Simulation summary

compound; space group; case; expt.; functional; remark; result
a single O adatom on Ti(0001); -; -; -; PBEsol; "not checked against measurements; the program warned about an electronic state"; adsorption energy referenced to the isolated gas-phase atom (negative if bound) -9.410 eV
(010)-oriented 180° domain boundary in polar orthorhombic HfO2, space group Pca2_1; -; reversed tetragonal pattern, in-register polar layers, locally Pbca, under -1% biaxial strain across the polar axis; -; LDA on r2SCAN+rVV10 geometries; not checked against measurements; "domain wall formation energy per unit area -56.5 mJ/m²; barrier for rigid one-step wall motion, O staying in its cation tetrahedron 529.4 mJ/m²"
L12 Al3Sc; Pm-3m; Fe on Al's site; -; r2SCAN; not checked against measurements; strain derivative of the defect formation energy for uniaxial stress along [100] (tensile strain positive), maximum over defect orientations 16 meV/%
polar orthorhombic ZrO2 (No. 29) with La on 6.25% of cation sites, filling adjacent cation planes perpendicular to the b axis one after another, and compensating vacancies on 1.56% of O sites; -; Zr30La2O63 supercell, zero stress; -; r2SCAN+rVV10; not checked against measurements; "BH 196 GPa; G_VRH 98 GPa"
B2 ScPt; -; geometry optimized at the r²SCAN level; -; r2SCAN+SOC; the lattice has imaginary phonons at 295 K in one or more functionals; average Fermi velocity 8.17 ×10⁵ m/s
gas-phase reaction Co(CO)4 → Co(CO)3 + CO; -; -; -; r2SCAN+rVV10//PBE0-D3(BJ); the same calculation in ωB97M-V missed its lab check; ΔrH(298 K) 155.6 kJ/mol
reaction AlH2(Me-amd)* → AlH(Me-amd)* + H* on Al-terminated RuAl(100); -; Me-amd: N,N'-dimethylacetamidinate; -; rev-vdW-DF2; -; "transition-state Al–H bond length for the bond being broken 3.19 Å; magnitude of the imaginary frequency at the transition state in the rigid-slab approximation 433 cm^-1; net Bader charge of the adsorbate at the transition state -1.11 e; ΔZPE‡ (forward) -0.09 eV"
an isolated pair of neutral Cd and La atoms; -; lowest electronic state found; -; scalar-relativistic r2SCAN; -; "relative energy E_rel of the second-lowest vs. the lowest electronic configuration found at 0.9 Å 0.07 eV; relative energy E_rel of the second-lowest vs. the lowest electronic configuration found at 1 Å 0.10 eV; relative energy E_rel of the second-lowest vs. the lowest electronic configuration found at 1.1 Å 0.41 eV; relative energy E_rel of the second-lowest vs. the lowest electronic configuration found at 1.2 Å 0.57 eV; relative energy E_rel of the second-lowest vs. the lowest electronic configuration found at 1.3 Å 0.45 eV; relative energy E_rel of the second-lowest vs. the lowest electronic configuration found at 1.4 Å 0.20 eV"
β-Si3N4; P63/m; -; thermal conductivity = 180 W/(m K) (β, along c, individual grain in sintered ceramic, thermoreflectance microscopy); r2SCAN + Boltzmann transport (3- and 4-phonon and isotope scattering); "this method missed its lab check; this method makes the pure crystal's conductivity far too high"; "phonon thermal conductivity normal to the c-axis at room temperature 141 W m⁻¹ K⁻¹; lattice thermal conductivity along the c axis at room temperature 333 W m⁻¹ K⁻¹"
initially bare Pt(111), after adsorbing 15.0 H per nm²; -; removal of one surface atom as PtH(g), 0.80 nm² cell; -; rev-vdW-DF2//r2SCAN+rVV10; "not checked against measurements; a rebuilt layer, which a real surface needn't reach; an upper bound"; ΔE_removal at the most favorable site found, with any ligands drawn from the surface 5.86 eV
clean surface of amorphous Al2O3; -; reaction AlCl3(py)* + pyridine(g) → AlCl3(py)2* (py = pyridine) at a top Al atom (originally bonded to 3 O), in-plane supercell area: 1.11 nm2; -; RPBE//r2SCAN+rVV10; "not checked against measurements; a state may be metastable; crowded by its periodic images; one patch of a glass that a learned potential made"; ΔE_uptake of the ligand 0.47 eV
AlMe3 adsorbed on a free monolayer of MoS2; -; coverage 0.72 per nm², intact; -; r2SCAN+rVV10; not checked against measurements; adsorption energy with respect to half a free trimethylaluminum dimer 0.02 eV